First-principles data

Q: What does DFT (r2SCAN) give for a (110)-oriented half-Heusler MgLiAs surface (6.6 Å film)?
A: The γ_surf is 0.78 J m⁻².

Task: estimate the DFT (LDA) result for the (001) surface of orthorhombic MnP (Pnma) (5.9 Å film) (remark: doubtful: it includes the strain energy of another functional's geometry).
Answer: γ_surf 2.48 J m⁻²

Task: estimate the DFT-PBE result for a (100)-oriented Bi4AuSn4Cu surface (C2, monoclinic) (13.2 Å film).
Answer: γ_surf 0.33 J m⁻²

Q: What does DFT (LDA) give for the (010) surface of ZrTiC2 (Pmmn) (9.6 Å film) (remark: doubtful: it includes the strain energy of another functional's geometry)?
A: The γ_surf is 2.69 J m⁻².

Q: What does DFT-PBEsol give for a (110)-oriented ordered W0.5Mo0.5GeSi surface (P4mm, tetragonal) (7.0 Å film) (remark: doubtful: it includes the strain energy of another functional's geometry)?
A: The γ_surf is 2.24 J m⁻².

Q: What does DFT-PBEsol give for the (100) surface of Si3CGe2 (I-4m2) (3.6 Å film)?
A: The γ_surf is 0.91 J m⁻².

Q: What does DFT-PBEsol give for the (11-20) surface of Cs2PtCl3I3 (R3m) (8.0 Å film) (remark: doubtful: it includes the strain energy of another functional's geometry)?
A: The γ_surf is 0.10 J m⁻².

Q: What does DFT-PBE give for a (100)-oriented Sn2PbBaO6 surface (I-42m, tetragonal) (11.7 Å film)?
A: The γ_surf is 0.94 J m⁻².

Q: What does SevenNet-0 (machine-learned potential) give for a (11-20)-oriented ZrAl surface (P-6m2, hexagonal) (6.1 Å film) (remark: doubtful)?
A: The γ_surf is 1.51 J m⁻².

Task: estimate the SevenNet-l3i5 (machine-learned potential) result for a (10-10)-oriented NiRu surface (R-3m, rhombohedral) (5.3 Å film).
Answer: γ_surf 2.35 J m⁻²

Task: estimate the DFT-PBE result for a (001)-oriented rocksalt scandium(III) nitride surface (18.0 Å film).
Answer: γ_surf 1.18 J m⁻²

Task: estimate the DFT-PBEsol result for the (110) surface of AlAs (aluminium arsenide) (8.1 Å film).
Answer: γ_surf 0.80 J m⁻²